DFT results

We ran r2SCAN on hexagonal CaNi₄B in P6/mmm (element: H) and found that its mean binding energy of the H that fills it is 0.50 eV.

We ran r2SCAN on C15 LaRh2 in Fd-3m (element: H) and found that its mean binding energy of the H that fills it is 0.23 eV.

When tetragonal La₂Au₂In in P4/mbm (element: H) is calculated with r2SCAN, the mean binding energy of the H that fills it is 0.17 eV.